Calculated properties

[r2SCAN] tetragonal FeNiPt4Ga2 (P4/mmm, no. 123): magnetization M = 0.33 μB per atom
[r2SCAN] monoclinic InCrS2 (Cm, no. 8): magnetization M = 0.00 μB per atom
[r2SCAN+rVV10] PbOs2O2Cl6 (Immm): magnetization M = 0.00 μB per atom
[r2SCAN] cubic Sc3Mg5 (Im-3m, no. 229): magnetization M = 0.00 μB per atom
[r2SCAN+U+rVV10] monoclinic RbAgFe2Cl8 (C2/m, no. 12): magnetization M = 0.00 μB per atom
[r2SCAN] monoclinic Li3Np2PuSe6 (C2/m, no. 12): magnetization M = 1.08 μB per atom
[r2SCAN+rVV10] NpPdBi (F-43m): magnetization M = 0.00 μB per atom
[r2SCAN] tetragonal Zr2VAgN (P4/mmm, no. 123): magnetization M = 0.00 μB per atom